ordered In0.5Al0.5BN2 (space group I-4, tetragonal) | GW (G0W0@PBE) | theoretical smallest direct gap: 4.196 eV
Ta2W3Ru4 (space group P-3m1, trigonal), cell parameters taken from Ta2W3Mo4 | HISS | theoretical band gap: 0.0 eV
Li3InAl2S6 (space group I-4, tetragonal) | DFT (PBEsol) | elastic Debye temperature: 333.8 K
ordered Mg0.75Hg0.25O (space group Imm2, orthorhombic) | optPBE-vdW | electron effective mass: 0.25 m_e